Calculated properties

According to HSE06, a Sb_Si center in Si₃Zr₅ in P3̄1m (1 in 18) has a density of states within about 0.4 eV of the Fermi energy of 0.377 states/eV per atom.

At the PET-OMat-S (machine-learned potential) level, a (112̄0)-oriented surface of Ir₃Sn₂Ti₂ in R3m (4.4 Å film) shows an E_surf of 1.31 J/m².

At the HSE06 level, Y3Sc2InN6 in Cmmm shows a lattice constant a of 4.735 Å, a cell length b of 14.24 Å, a cell parameter along the c axis of 4.707 Å, a mass per unit volume of 5.812 g/cc, a mean NN distance of 2.312 Å and a shortest interatomic contact of 2.227 Å.

At the HSE06 level, a (100)-oriented surface of AsHgSbSr₂ in Cmc2₁ (9.2 Å film) shows a mean NN distance of 2.848 Å, an extent of the slab's atomic coordinates along the surface normal of 9.491 Å and a shortest interatomic contact of 2.561 Å.